Simulation summary

formula  space group  case  method  remark  result
Co2PdPt5  I4/mmm  +2.4% uniaxial strain along [001]  DFT-PBEsol  -  mean atomic volume 14.1 Å³ per atom
TaPd  Pmma  -  hybrid DFT (HSE06)  -  calculated electronic band gap 0.00 eV
Sn2GeSi5  P3m1  -  hybrid DFT (HSE06)  doubtful  calculated electronic band gap 0.23 eV
Ti2AgPdGa2  P-6m2  at 12 GPa  HSEsol  without LO-TO splitting  highest Γ-point phonon frequency 323 cm^-1
YP$_{5}$ (yttrium pentaphosphide)  P2$_{1}$/m  uniaxial strain ∥ [010]: -1.6%  r2SCAN+D3(BJ)-ATM  -  calculated direct gap E$_{g}$,dir 0.980 eV
AuAg  Fd$\bar{3}$m  -  WC  doubtful  DOS within ~0.2 eV of E$_{F}$ 0.310 states/eV per atom
LaY$_{3}$O$_{6}$  Cm  -  PET-OMat-S (machine-learned potential)  -  mixing enthalpy with respect to P$\bar{3}$m1 La$_{2}$O$_{3}$ and P$\bar{3}$m1 Y$_{2}$O$_{3}$ 15.38 meV/atom
2H-tungsten disulfide  P6$_{3}$/mmc  uniaxial strain ∥ [11$\bar{2}$0]: +1%  rev-vdW-DF2  -  energy relative to the unstrained structure 1.177 meV/atom; axial stress under uniaxial loading (tensile positive) 2.203 GPa